r²SCAN ΔSCF on r²SCAN+rVV10 geometries predicts that a Cl atom (bonded to B) of intact adsorbed BCl3 on Ru(0001) with one hcp-bound O atom per four top-layer Ru atoms (2×2 periodicity) (θ = 0.99 nm⁻²) (remark: its lab check passed, but had no case like this; at best metastable, as a reacted form is lower) has a core-level Cl 2p3/2 binding energy (from the Fermi level, calibrated to one measured line) of 198.70 eV.
r²SCAN ΔSCF on r²SCAN+rVV10 geometries gives a Cl atom (in Cl2Ga; bonded to Ga) of reacted GaCl3 (split into Cl2Ga (on Al and Ni) and Cl (on Al and Ni)) on bare NiAl(110) (coverage 1.08 per nm²) (remark: its lab check passed, but had no case like this; other products may be lower) a core-level Cl 2p3/2 binding energy (from the Fermi level, calibrated to one measured line) of 198.50 eV.
HSE06 ΔSCF predicts that an added Cl atom (unbonded; 0.7 Å into the amorphous SiO2 from the interface) at a regular Si-Si bond with added Cl (charge -1; 1.1 Å into the Si from the interface) in a stack of SiO2 on Si(001) (model 2) (remark: atoms' shifts narrowly missed their lab check; one small model of the interface; the passivant doesn't stay bonded at the defect) has a core-level Cl 2p3/2 binding energy (from the valence band maximum of Si, calibrated to one measured line) of 195.93 eV.
r²SCAN ΔSCF on r²SCAN+rVV10 geometries gives a Cl atom (bonded to Ge of the surface) of reacted SiCl4 (split into Cl3Si (on Ge) and Cl (on Ge)) on clean (100) surface of germanium with p(2×2) ordering of buckled dimers (θ = 0.78 nm⁻²) (remark: its lab check passed, but had no case like this; other products may be lower) a core-level Cl 2p3/2 binding energy (from the vacuum level of the adsorbate-free surface, calibrated to one measured line) of 203.08 eV.
HSE06 ΔSCF on r²SCAN+rVV10 geometries gives a Cl atom (in ClOS; bonded to S) of reacted SOCl2 (split into ClOS (on Si) and Cl (on Si)) on Si(100)-(2×1), with one H on each dimer atom (coverage 0.85 per nm²) (remark: its lab check passed, but had no case like this; other products may be lower; less sure, as electrons probably drifted into a level that the hole pulls down) a core-level Cl 2p3/2 binding energy (from the vacuum level of the adsorbate-free surface, calibrated to one measured line) of 204.47 eV.
RPBE ΔSCF on r²SCAN+rVV10 geometries predicts that a Cl atom (bonded to Mo, and to Ni of the surface) of intact adsorbed MoOCl4 on bare NiSi(010), in the setting Pnma, whose b is the shortest axis (coverage 0.89 per nm²) (remark: its lab check passed, but had no case like this; the thin slab distorts; the surface is metastable, as it has a lower form; at best metastable, as a reacted form is lower) has a core-level Cl 2p3/2 binding energy (from the Fermi level, calibrated to one measured line) of 198.37 eV.
r²SCAN ΔSCF on r²SCAN+rVV10 geometries predicts that a Cl atom (in Cl3Si; bonded to Si; one of 3 alike) of the adsorbed product of the step N-H* + SiCl4 → N-SiCl3* + HCl on NH2/NH-terminated β-Si3N4(0001) with 6.0 NH2 nm⁻² and 6.0 NH nm⁻² (θ = 0.67 nm⁻²) (remark: its lab check passed, but had no case like this; the product may have lower forms) has a core-level Cl 2p3/2 binding energy (from the vacuum level of the adsorbate-free surface, calibrated to one measured line) of 204.57 eV.
r²SCAN ΔSCF on r²SCAN+rVV10 geometries gives a Cl atom (in AlCl2; bonded to Al; accepting an H bond from O; one of 2 alike) of the adsorbed product of the step O-H* + AlCl3 → O-AlCl2* + HCl on α-cristobalite SiO2(101) surface with 4.9 single silanol groups per nm² (θ = 0.61 nm⁻²) (remark: its lab check passed, but had no case like this; the product may have lower forms) a core-level Cl 2p3/2 binding energy (from the vacuum level of the adsorbate-free surface, calibrated to one measured line) of 205.12 eV.
PBEsol ΔSCF on r²SCAN+rVV10 geometries predicts that a Cl atom (in Cl3Si; bonded to Si; one of 2 alike) of reacted SiCl4 (split into Cl3Si (on Al) and Cl (on Al)) on clean (111) surface of aluminum (θ = 0.91 nm⁻²) (remark: its lab check passed, but had no case like this; other products may be lower) has a core-level Cl 2p3/2 binding energy (from the Fermi level, calibrated to one measured line) of 199.34 eV.
r²SCAN ΔSCF on r²SCAN+rVV10 geometries predicts that a Cl atom (bonded to Si, and to Ti of the surface; Cl-Si 2.45 Å, Cl-surface Ti 2.42 Å; one of 2 alike) of intact adsorbed Si2Cl6 on bare C54-TiSi2(001) (coverage 0.64 per nm²) (remark: its lab check passed, but had no case like this; the thin slab distorts; the surface is metastable, as it has a lower form; partly dissociated, with a bond stretched by over 18%; at best metastable, as a reacted form is lower; a bond of the surface opens) has a core-level Cl 2p3/2 binding energy (from the Fermi level, calibrated to one measured line) of 198.90 eV.
r²SCAN ΔSCF on r²SCAN+rVV10 geometries gives a Cl atom (in Cl2Si; bonded to Si) of reacted SiCl4 (split into Cl2Si (on Ru) and 2 × Cl (on Al and Ru)) on bare RuAl(110) (coverage 1.00 per nm²) (remark: its lab check passed, but had no case like this; other products may be lower) a core-level Cl 2p3/2 binding energy (from the Fermi level, calibrated to one measured line) of 199.25 eV.
PBEsol ΔSCF on r²SCAN+rVV10 geometries predicts that a Cl atom (bonded to Nb; Cl-Nb 2.32 Å; one of 2 alike) of gaseous niobium pentachloride (NbCl5) (isolated molecule) (remark: its lab check passed, but lacked some of these elements) has a core-level Cl 2p3/2 binding energy (from the vacuum level, calibrated to one measured line) of 205.46 eV and a core-level Cl 2p3/2 binding-energy shift (relative to Cl bonded to H in gaseous HCl) of -1.93 eV.
HSE06 ΔSCF on r²SCAN+rVV10 geometries gives a Cl atom (in Cl3Hf; bonded to Hf, and to Al of the surface; Cl-Hf 2.67 Å, Cl-surface Al 2.30 Å) of the adsorbed product of the step HfCl4 → HfCl3* + Cl* on bare α-Al2O3(0001) (coverage 0.73 per nm²) (remark: its lab check passed, but had no case like this; the product may have lower forms) a core-level Cl 2p3/2 binding energy (from the vacuum level of the adsorbate-free surface, calibrated to one measured line) of 204.18 eV.
HSE06 ΔSCF on r²SCAN+rVV10 geometries predicts that a Cl atom (in Cl3Hf; bonded to Hf; accepting an H bond from N; one of 3 alike) of the adsorbed product of the step N-H* + HfCl4 → N-HfCl3* + HCl on (10-10)-oriented GaN whose outermost Ga atoms each carry one NH2 and whose outermost N atoms each carry one H (θ = 1.01 nm⁻²) (remark: its lab check passed, but had no case like this; the product may have lower forms) has a core-level Cl 2p3/2 binding energy (from the vacuum level of the adsorbate-free surface, calibrated to one measured line) of 202.77 eV.
r²SCAN ΔSCF on r²SCAN+rVV10 geometries gives a Cl atom (in Cl3Hf; bonded to Hf, and to Ga of the surface; one of 2 alike) of the adsorbed product of the step HfCl4 → HfCl3* + Cl* on bare (010) face of beta-Ga2O3 (θ = 0.73 nm⁻²) (remark: its lab check passed, but had no case like this; the surface is metastable, as it has a lower form; the product may have lower forms) a core-level Cl 2p3/2 binding energy (from the vacuum level of the adsorbate-free surface, calibrated to one measured line) of 205.31 eV.
PBEsol ΔSCF on r²SCAN+rVV10 geometries gives a Cl atom (in Cl2HHfO; bonded to Hf, and to Hf of the surface) of the adsorbed product of the step O-HfCl3* + H2O → O-HfCl2(OH)* + HCl (earlier: HfCl4 binds at O-H and loses Cl as HCl) on HfO2(-111) (monoclinic, hydroxylated, 2.3 terminal OH nm⁻² + 2.3 bridging OH nm⁻²) (θ = 0.76 nm⁻²) (remark: its lab check passed, but had no case like this; the product may have lower forms) a core-level Cl 2p3/2 binding energy (from the vacuum level of the adsorbate-free surface, calibrated to one measured line) of 203.69 eV.
PBEsol ΔSCF on r²SCAN+rVV10 geometries gives a Cl atom (in ClSi; bonded to Si) of the adsorbed product of the step SiH2Cl2 → SiH2Cl* + Cl* on clean (110) surface of tungsten (θ = 0.88 nm⁻²) (remark: its lab check passed, but had no case like this; the product may have lower forms) a core-level Cl 2p3/2 binding energy (from the Fermi level, calibrated to one measured line) of 199.41 eV.
RPBE ΔSCF on r²SCAN+rVV10 geometries predicts that a Cl atom (bonded to 2 Ir of the surface) of reacted SiMeCl3 (split into CH3Cl2Si (on Ir and O) and Cl (on Ir)) on Ir(111) surface with a 1/4 ML (2×2) oxygen overlayer in fcc hollow sites (θ = 0.98 nm⁻²) (remark: its lab check passed, but had no case like this; other products may be lower) has a core-level Cl 2p3/2 binding energy (from the Fermi level, calibrated to one measured line) of 198.19 eV.
RPBE ΔSCF on r²SCAN+rVV10 geometries predicts that a Cl atom (bonded to W; one of 6 alike) of gaseous tungsten hexachloride (WCl6) (free molecule) (remark: its lab check passed, but lacked some of these elements) has a core-level Cl 2p3/2 binding energy (from the vacuum level, calibrated to one measured line) of 205.58 eV and a core-level Cl 2p3/2 binding-energy shift (relative to Cl bonded to H in gaseous HCl) of -1.81 eV.
RPBE ΔSCF on r²SCAN+rVV10 geometries predicts that a Cl atom (in Cl2Si; bonded to Si, and to Rh of the surface) of reacted SiH2Cl2 (split into Cl2Si (on Rh) and 2 × H (on Rh)) on clean (111) surface of rhodium (θ = 1.01 nm⁻²) (remark: its lab check passed, but had no case like this; other products may be lower) has a core-level Cl 2p3/2 binding energy (from the Fermi level, calibrated to one measured line) of 198.84 eV.
HSE06 ΔSCF on r²SCAN+rVV10 geometries predicts that a Cl atom (in Cl4Si2; bonded to Si; one of 4 alike) of the adsorbed product of the step O-H* + O-Si(SiCl3)Cl2* → (O)2Si(SiCl3)Cl* + HCl (earlier: Si2Cl6 binds at O-H and loses Cl as HCl; SiCl3 = trichlorosilyl) on amorphous InGaZnO4 with 6.9 OH per nm² (coverage 0.86 per nm²) (remark: its lab check passed, but had no case like this; one small patch, and a learned potential made the glass; the surface is metastable, as it has a lower form; the product may have lower forms) has a core-level Cl 2p3/2 binding energy (from the vacuum level of the adsorbate-free surface, calibrated to one measured line) of 205.28 eV.
r²SCAN ΔSCF on r²SCAN+rVV10 geometries predicts that a Cl atom (bonded to Al) of intact adsorbed AlCl3 on bare cubic TaN(100), distorted (coverage 0.65 per nm²) (remark: its lab check passed, but had no case like this; the thin slab distorts; the surface is metastable, as it has a lower form; the slab is probably too thin, so it may be 0.4 eV off) has a core-level Cl 2p3/2 binding energy (from the Fermi level, calibrated to one measured line) of 200.36 eV.
PBEsol ΔSCF on r²SCAN+rVV10 geometries gives a Cl atom (bonded to B; accepting 2 H bonds from N; one of 3 alike) of intact adsorbed BCl3 on AlN(0001) with three NH2 and one NH3 per four outermost Al atoms, one on each (θ = 1.00 nm⁻²) (remark: its lab check passed, but had no case like this; the slab has an unscreened polarization field; the slab's own field lowers the top's lines by roughly 0.55 eV against the substrate's) a core-level Cl 2p3/2 binding energy (from the vacuum level of the adsorbate-free surface, calibrated to one measured line) of 203.08 eV.
PBEsol ΔSCF on r²SCAN+rVV10 geometries predicts that a Cl atom (in Cl4Si2; bonded to Si; one of 4 alike) of reacted Si2Cl6 (split into Cl4Si2 (on O) and 2 × Cl (on Mo)) on Mo(110), with half a layer of O in threefold hollows (2×1) (coverage 0.89 per nm²) (remark: its lab check passed, but had no case like this; other products may be lower) has a core-level Cl 2p3/2 binding energy (from the Fermi level, calibrated to one measured line) of 199.98 eV.
PBEsol ΔSCF on r²SCAN+rVV10 geometries gives a Cl atom (bonded to Si; accepting 2 H bonds from O; one of 2 alike) of intact adsorbed SiCl4 on (111) facet of MgO, hydroxylated to 13.1 bridging OH per nm² (θ = 1.09 nm⁻²) (remark: its lab check passed, but had no case like this; a bond of the surface opens) a core-level Cl 2p3/2 binding energy (from the vacuum level of the adsorbate-free surface, calibrated to one measured line) of 201.52 eV.
PBEsol ΔSCF on r²SCAN+rVV10 geometries predicts that a Cl atom (in Cl3Hf; bonded to Hf) of the adsorbed product of the step O-H* + HfCl4 → O-HfCl3* + HCl on hydroxylated hexagonal La2O3(0001) surface at a coverage of 10.0 OH nm⁻² (θ = 0.83 nm⁻²) (remark: its lab check passed, but had no case like this; one of several forms of this termination; the surface is metastable, as it has a lower form; the product may have lower forms; a little less sure, as it converged slowly) has a core-level Cl 2p3/2 binding energy (from the vacuum level of the adsorbate-free surface, calibrated to one measured line) of 201.98 eV.
RPBE ΔSCF on r²SCAN+rVV10 geometries predicts that a Cl atom (bonded to Al) of gaseous chlorodimethylaluminium (AlMe2Cl) (free molecule) (remark: its lab check passed, but lacked some of these elements) has a core-level Cl 2p3/2 binding energy (from the vacuum level, calibrated to one measured line) of 205.29 eV and a core-level Cl 2p3/2 binding-energy shift (relative to Cl bonded to H in gaseous HCl) of -2.10 eV.
r²SCAN ΔSCF on r²SCAN+rVV10 geometries predicts that a Cl atom (in Cl2Si; bonded to Si; one of 2 alike) of reacted SiH2Cl2 (split into Cl2Si (on Co) and 2 × H (on Co)) on clean (0001) surface of cobalt (θ = 1.19 nm⁻²) (remark: its lab check passed, but had no case like this; other products may be lower) has a core-level Cl 2p3/2 binding energy (from the Fermi level, calibrated to one measured line) of 199.02 eV.
RPBE ΔSCF on r²SCAN+rVV10 geometries predicts that a Cl atom (bonded to Mo) of intact adsorbed MoCl5 on bare (100) face of TiN (θ = 0.86 nm⁻²) (remark: its lab check passed, but had no case like this; may be in another magnetic state; a charge-transfer final state, so the main line may lie higher) has a core-level Cl 2p3/2 binding energy (from the Fermi level, calibrated to one measured line) of 197.28 eV.
PBEsol ΔSCF on r²SCAN+rVV10 geometries predicts that a Cl atom (in Cl3MoO; bonded to Mo, and to 2 Cu of the surface) of the adsorbed product of the step MoOCl4 → MoOCl3* + Cl* on clean (111) surface of copper (θ = 1.14 nm⁻²) (remark: its lab check passed, but had no case like this; may be in another magnetic state; the product may have lower forms) has a core-level Cl 2p3/2 binding energy (from the Fermi level, calibrated to one measured line) of 198.53 eV.